Ru(0001) with O adatoms occupying 25% of the hcp hollow sites in a (2×2) array, reaction MoO2Cl2 → MoOCl2* + O*, surface cell area 1.01 nm² by RPBE//r2SCAN+rVV10 (remark: not checked against measurements) → reaction energy from the separated reactants to the adsorbed products 0.18 eV
the reaction CH3NH* → CH3N* + H* on Mo(110) by optB88-vdW//rev-vdW-DF2 (remark: not checked against measurements) → ΔE of reaction with adsorbates at infinite separation -1.01 eV